DFT results

transition-state theory on optB88-vdW//r2SCAN+rVV10 predicts that (cyclopentadienyl)tris(dimethylamido)hafnium adsorbed on a full inhibitor layer of trimethoxy(phenyl)silane (bound by SiPh(OMe)3 + H* → SiC8H11O2* + CH4O; 2.1 per nm²), less one molecule per cell, on OH-terminated amorphous SiO2 (4.1 OH nm⁻²) (1.45 nm² supercell) (remark: not checked against measurements; one patch of a glass that a learned potential made; the reference layer relaxed to a lower form; the slab has a lower form; with estimated vibrations) has a Arrhenius activation energy of molecular desorption (250 °C) of 1.35 eV, a log10 of the rate constant of molecular desorption in s⁻¹ (150 °C) of 3.0, a log10 of the rate constant of molecular desorption in s⁻¹ (250 °C) of 6.1 and a log10 of the rate constant of molecular desorption in s⁻¹ (350 °C) of 8.2.